| compound | symmetry | system | method | remark | result |
|---|---|---|---|---|---|
| amorphous HfO$_2$ with 6.7 OH/nm² | - | reaction O-H* + HfCp(NMe2)3 → O-Hf(C5H5)(NMe2)2* + HNMe2 (HfCp(NMe2)3 = (cyclopentadienyl)tris(dimethylamido)hafnium) at a full inhibitor layer of butylphosphonic acid (bound by BuPO3H2 + OH* → PC4H10O3* + H2O; 3.3 per nm²), less one molecule per cell,, A = 1.19 nm² per cell | ωB97M-V//r2SCAN+rVV10 | not checked against measurements; one patch of a glass that a learned potential made | final-state energy with products adsorbed, relative to reactants at infinite separation -1.48 eV; ΔE$_{rxn}$ (separated reactants → separated products) -1.51 eV |
| reaction Al(iPr-amd)I* → Al(iPr-amd)* + I* on Al/Co-terminated CoAl(110) | - | iPr-amd: N,N'-diisopropylacetamidinate | harmonic transition-state theory on r2SCAN+rVV10//rev-vdW-DF2 | the same calculation in rev-vdW-DF2 missed its lab check on barriers; a bond is so stretched that an adsorbate may be little more than its pieces; the slab's lower magnetic state isn't used | log₁₀ of the forward rate constant k$_f$ (s⁻¹) at 200 °C 7.4; log₁₀ of the forward rate constant k$_f$ (s⁻¹) at 300 °C 8.3; log₁₀ of the forward rate constant k$_f$ (s⁻¹) at 400 °C 9.0 |
| clean cobalt (0001) surface | - | ordered monolayer of the alcohol C4H10O (R-OH → RO* + ½ H2, R = butyl), 5.44 molecules/nm², 2 per cell | BEEF-vdW on rev-vdW-DF2 geometries | not checked against measurements | SAM formation energy per molecule vs the unfunctionalized surface and gas-phase precursor (negative if exothermic) -0.51 eV; bare-substrate work function 5.14 eV |
| Ta(110) slab with a single Zn-for-Ta substitution at 4.6 Å depth | - | - | r2SCAN+rVV10 on rescaled rev-vdW-DF2 geometries | the same calculation in rev-vdW-DF2 missed its lab check on pure metals | Zn_Ta defect formation energy with chemical potentials from solid Zn and solid Ta 0.35 eV |
| zincblende BAs | - | phosphorus at an interstitial site (P$_{i}$), 1×10²⁰ cm⁻³ of defects in the -1 charge state, neglecting phonon-carrier scattering | PBEsol (partly with r2SCAN force constants) + T-matrix and Boltzmann transport | the same calculation in r2SCAN missed its lab check on dopants that give free carriers; from a small supercell, whose images affect the defect strongly | κ$_L$ (300 K, massless defect, IFC perturbation only) 127 W/(m K) |
| O2 adsorbed on amorphous Al2O3 with 7.2 F per nm² | - | coverage 0.90 per nm², intact | r2SCAN+rVV10 | one small patch, and a learned potential made the glass; the surface is metastable, as it has a lower form | deformation energy of the substrate 0.04 eV; ΔE$_{def}$ of the adsorbate 0.00 eV; interaction energy between the deformed adsorbate and the deformed surface -0.32 eV; nonlocal vdW term of the adsorption energy -0.09 eV; change in vibrational zero-point energy (ZPE) due to adsorption 0.03 eV; maximum harmonic frequency of the adsorbate 1610 1/cm |
| O(2×2)/Ru(0001) surface with hcp-site O at 1/4 ML coverage | - | Hf atom (bonded to 4 N, and to O of the surface) of intact adsorbed Hf(NMe2)4, θ = 0.99 nm⁻² | r2SCAN on r2SCAN+rVV10 geometries | - | atoms-in-molecules (AIM) charge on Hf in the ground state 2.35 e; Bader charge of Hf with the core hole (hole charge included) 2.25 e; Bader electron gain ΔN of the adsorbate in response to core ionization (overestimates the transferred charge) 0.82 |
| amorphous In-Ga-Zn-O (In:Ga:Zn = 1:1:2) | - | Zn atom (neighbours O at 1.84, 1.85 and 2.06 Å; nearest metal In at 2.81 Å; 1.91 Å from the defect) at an O vacancy (charge +1; the missing O was bonded to 3 In and 1 Zn; nearest metals Zn at 1.9 Å, In at 2.1 Å, In at 2.4 Å, In at 2.7 Å and Zn at 3.6 Å) | LAK on r2SCAN geometries | a learned potential made the glass; it may ionize in a larger cell; this form is never the stable one in HSE06 | s-orbital spin population in the atom's PAW sphere 0.006 electrons; atomic p spin population (PAW sphere) 0.020 electrons; d-orbital spin population in the atom's PAW sphere 0.025 electrons |
| surface-bound SiBrCl$_3$ on silicon-terminated Mo$_3$Si(110) | - | - | detailed balance with unit sticking on rev-vdW-DF2 | this method missed its lab check on binding energies; an adsorbed state has a lower form, perhaps behind a barrier | log₁₀ of the desorption rate coefficient in s⁻¹ at 200 °C 11.7; log₁₀ of the desorption rate coefficient in s⁻¹ at 300 °C 12.4; log₁₀ of the desorption rate coefficient in s⁻¹ at 400 °C 12.9 |
| gaseous SnCl2(NH2) | - | name: amidodichlorotin | ωB97M-V without VV10//ωB97X-D3(BJ) | not checked against measurements | mean static electronic polarisability 12.3 Å³ |
| the reaction Ta(Cp)* → Ta(cyclo[CCHCHCHCH])* + H* on N-terminated ε-TaN(10-11) | - | - | optB88-vdW//rev-vdW-DF2 | this method puts whole depositions too far uphill | reaction energy E$_{rxn}$, non-interacting separate adsorbates -0.40 eV |
| amorphous In-Ga-Zn-O (In:Ga:Zn = 4:1:1) | - | O atom (bonded to 4 In at 2.14 to 2.47 Å), defect-free quenched configuration #1 | HSE06 on r2SCAN geometries | such values missed their lab check; a learned potential made the glass | electric quadrupole coupling constant C_Q of the O-17 nucleus 2.50 MHz |
| β-Si3N4(0001) with 6.0 OH and 6.0 NH per nm² | - | reaction Ru(chd)(CO)3 → Ru(chd)(CO)2* + CO (Ru(chd)(CO)3 = tricarbonyl(1,3-cyclohexadiene)ruthenium), 1.50 nm² cell, gas at 10 Pa | transition-state theory on rev-vdW-DF2//r2SCAN+rVV10 | this method missed its lab check on sticking probabilities; the slab has a lower form | lg(r$_{net}$ / s⁻¹) per site, competing pathways excluded, T = 150 °C -13.6; lg(r$_{net}$ / s⁻¹) per site, competing pathways excluded, T = 250 °C -11.2; lg(r$_{net}$ / s⁻¹) per site, competing pathways excluded, T = 350 °C -9.5; lg(r$_{net}$ / s⁻¹) per site, competing pathways excluded, T = 450 °C -8.3 |
| amorphous SiO$_2$ with 4.1 OH/nm² | - | gain peak (mostly the rock of CH3 bonded to N) in the infrared difference spectrum (after less before, reacting groups only, field normal to the surface, 20 cm-1 line width) of the step O-H* + O-Hf(NEtMe)3* → (O)2Hf(NEtMe)2* + HNEtMe (earlier: Hf(NEtMe)4 binds at O-H and loses NEtMe as HNEtMe), in-plane cell area of 1.5 nm² | r2SCAN+rVV10 | not checked against measurements; one small patch, and a learned potential made the glass; the product may have lower forms | IR intensity gained per cell (single-line equivalent at equal height) 22 km/mol |
| the reaction SiCl3F* → SiCl2F* + Cl* on Si-terminated NbSi2(10-12) | - | - | r2SCAN+rVV10//rev-vdW-DF2 | the same calculation in rev-vdW-DF2 missed its lab check | E$_{TS}$ − E$_{IS}$, with the adsorbed reactant as initial state 0.59 eV; E$_{TS}$ relative to the gas-phase reactant 0.20 eV |
| OsSi | Pm$\bar{3}$m, No. 221 | (110)-oriented single crystal, current direction [001], completely diffuse boundary scattering at the surfaces | r2SCAN + a Boltzmann size-effect model | not checked against measurements; its bulk resistivity comes from a calculation that missed its lab check | thin-film resistivity at 295 K and 5 nm thickness 13.7 μΩ-cm; thin-film resistivity at 295 K and 10 nm thickness 9.49 μΩ-cm; thin-film resistivity at 295 K and 20 nm thickness 7.09 μΩ-cm |
| exit-channel complex of the gas-phase GaF$_3$ + BCl$_3$ → GaClF$_2$ + BCl$_2$F ligand exchange | - | singlet spin state | ωB97X-D3(BJ) | - | entropy difference ΔS vs. free reactants (298 K, 1 bar) -127.8 J/(mol K); internuclear distance R(Ga–Cl) of the additional bond between the two reactant fragments 2.57 Å; Mayer bond order of the additional Ga–Cl bond between the two reactants 0.27; Hirshfeld group charge Q of the atoms originating from the first reactant -0.17 e |
| Si(110), with one H on each top Si atom | - | etch step (*Si)(*SiH)2Si(OH) + H2O(g) → (*Si)(*SiH)Si(OH)2 + *SiH2 (H2O breaking the Si-Si chain bond), 1.25 nm² cell | r2SCAN+rVV10 | not checked against measurements | energy of adsorption before reaction (negative = favourable) -0.37 eV; E$_{rxn}$ (product minus isolated reactants) 0.22 eV; reaction energy E$_{rxn}$ of product formation at the best site located, referenced to infinitely separated reactants 0.10 eV |
| disordered RuO2 layer on Ru(0001), with 3.8 OH per nm² (a model of ruthenium's native oxide) | - | reaction Ru(tmm)(CO)3 → Ru(tmm)(CO)2* + CO (Ru(tmm)(CO)3 = tricarbonyl(trimethylenemethane)ruthenium) at a full inhibitor layer of bis(dimethylamino)dimethylsilane (bound by SiMe2(NMe2)2 + H* → SiC4H12N* + C2H7N; 1.9 per nm²), 1.57 nm² cell, gas at 10 Pa | transition-state theory on r2SCAN+rVV10 | not checked against measurements; a spectator ligand has slipped on or left its metal; from a constrained structure, not a true saddle; one patch of a glass that a learned potential made; the constraint may raise the top; the true top may be higher; with estimated vibrations | lg(r$_{net}$ / s⁻¹) per site, competing pathways excluded, T = 150 °C -24.4; lg(r$_{net}$ / s⁻¹) per site, competing pathways excluded, T = 250 °C -19.9; lg(r$_{net}$ / s⁻¹) per site, competing pathways excluded, T = 350 °C -16.9 |
| La/Cl co-substituted polar orthorhombic ZrO$_2$, La at 3.12% of the cation sublattice and Cl at 1.56% of the anion sublattice | - | stress-free, Zr$_{31}$LaO$_{63}$Cl SQS supercell, one configuration | DFT-HSE06 | - | direction-averaged clamped-strain static permittivity 25.6; ε$_a$ at fixed strain (static, long axis) 21.6; static dielectric constant along b at fixed strain 27.8; static relative permittivity ε$_r$ along the polar c-axis at constant strain 27.3 |
| polar Pca2₁ ZrO$_2$ with cation-site fractions of 3.12% Ga and 3.12% Ta | - | zero stress, single Zr$_{30}$GaTaO$_{64}$ SQS, single domain, axis 1 ∥ long axis, axis 3 ∥ P (fluorite reference) | DFT-HSE06 | not checked against measurements | elastic stiffness C$_{11}$ 318 GPa; elastic stiffness C$_{22}$ 394 GPa; elastic stiffness C$_{33}$ 396 GPa; elastic stiffness C$_{23}$ 128 GPa; elastic stiffness C$_{13}$ 90 GPa; elastic stiffness C$_{12}$ 119 GPa |
| the gas-phase ion-pair formation e⁻ + Rh(C5Me5)(CO)2 → Rh(CO)2⁻ + C5Me5⁺ + e⁻ | - | - | PBE0-D3(BJ)//ωB97X-D3(BJ) | not checked against measurements | thermochemical threshold at 0 K 8.28 eV |
| cyclo[C(CH$_2$CH$_3$)(SiI)CHCHCHCH]* → cyclo[C(CH$_2$CH$_3$)(Si)CHCHCHCH]* + I* on Ru/Si-terminated CsCl-type RuSi(110) | - | - | harmonic transition-state theory on r2SCAN+rVV10//rev-vdW-DF2 | the same calculation in rev-vdW-DF2 missed its lab check on barriers; close to its periodic image, so may depend on the cell's size; DFT didn't follow the whole path | log₁₀ of the forward rate constant k$_f$ (s⁻¹) at 200 °C 9.7; log₁₀ of the forward rate constant k$_f$ (s⁻¹) at 300 °C 10.2; log₁₀ of the forward rate constant k$_f$ (s⁻¹) at 400 °C 10.5; log10 of the backward rate constant in site⁻¹ s⁻¹ at 300 °C and unit coverages 8.9 |
| Ru self-diffusion along the coincidence interface of Ru(0001) with N-terminated wurtzite AlN(000-1) | - | commensurate 4:3 interface supercell, rotated 30°, AlN strained 0.5%/0.5% | RPBE | the same calculation in r2SCAN missed its lab check; an idealized interface | E$_f$(V_Ru) 0.88 eV; formation energy of the Ru self-interstitial atom (SIA) 4.99 eV |
| SiHOC(CH$_3$)(CHC(CH$_3$)(O))* → acac* + SiH* on the Si-terminated PtSi(011) surface (b < a < c) | - | acac: acetylacetonate | rev-vdW-DF2 | this method missed its lab check; a much lower path may exist | E$_{TS}$ − E$_{IS}$, with the adsorbed reactant as initial state 1.55 eV |
| hydroxylated wurtzite ZnO(0001) (5.6 bridging OH/nm²) following adsorption of 1.8 HCl/nm² | - | surface area of 1.08 nm² per cell | r2SCAN+rVV10 | a rebuilt layer, which a real surface needn't reach; from a provisional projection; the polar slab has an unscreened field | pre-modification mean ICOHP of the back bonds to Zn that survive, at surface O that becomes bonded to 1 added H -1.42 eV; avg. ICOHP (O–Zn back bonds, intact), after modification, surface O bound to 1 added H -1.66 eV |
| bare Mo(110) | - | MoO2Cl2 adsorbed on a full inhibitor layer of aniline (bound by aniline → C6H6N* + ½ H2; 2.6 per nm²), less one molecule per cell,, 1.54 nm² cell | rev-vdW-DF2//r2SCAN+rVV10 | not checked against measurements | molecular ΔE$_{ads}$ (negative for binding) -5.10 eV |
| bare Cu(110) following hydrogen adsorption, 16.7 × 10¹⁴ cm⁻² H added | - | surface area of 0.72 nm² per cell | r2SCAN+rVV10 | a rebuilt layer, which a real surface needn't reach | mean net atomic charge (Bader) before modification, surface Cu that gains 3 added H neighbors -0.01 e; q_Cu from Bader analysis, averaged over surface Cu with 3 bonded added H, after modification 0.27 e; average initial length of the Cu–Cu back bonds left unbroken by the modification, for surface Cu atoms that bond to 3 added H 2.488 Å; avg. Cu-Cu back bond length, modified surface, intact bonds, surface Cu with 3 added H 2.536 Å |
| Mg-doped Al$_{0.75}$Sc$_{0.25}$N in the planar-constrained layered hexagonal phase (6.25% cation substitution, compensating vacancies at 2.08% of N sites) | - | stress-free, Al$_{33}$Sc$_{12}$Mg$_3$N$_{47}$ SQS supercell, one configuration | r2SCAN+rVV10 | not checked against measurements | relative energy (wurtzite phase = 0) 80.6 meV per formula unit |
| SiMe3(NHSiMe3) adsorbed on Si0.5Ge0.5(100)-(2×1), with one H on each dimer atom | - | undissociated, 0.82 molecules/nm² | r2SCAN+rVV10 | one random arrangement of the alloy | shortest nonbonded N···H distance between adsorbate N and surface H 2.65 Å |
| first TS of Si-N bond scission by the NH$_2$O⁻ ion in aqueous solution (Si(NHSiH$_3$)$_2$F-NHSiH$_3$ cluster model of silicon nitride) | - | 3 further explicit waters, etchant at 1 mol/L, associative path; at this point: Si-O forms | ωB97M-V/SMD//B3LYP-D4 | the vibrations don't confirm a saddle | Si(central)–N(leaving) Wiberg index 0.80; q$_{IAO}$(central Si) 1.83 e; IAO charge on the leaving N -1.19 e; Wiberg bond index of the forming Si–O bond 0.06 |
| Al(N(CH3)2)(Me-amd) adsorbed on Al/Sc-terminated Al3Sc(111) | - | Me-amd: N,N'-dimethylacetamidinate | rev-vdW-DF2 | - | d$_{min}$(Al_ads-Al_surf) 2.70 Å; minimum adsorbate–surface Al–Sc distance 2.90 Å; minimum adsorbate–surface N–Sc distance 2.36 Å; longest Al-N bond length in the adsorbate 1.94 Å; longest C-N bond length in the adsorbate 1.48 Å; Al–C bond length in the adsorbate 2.34 Å |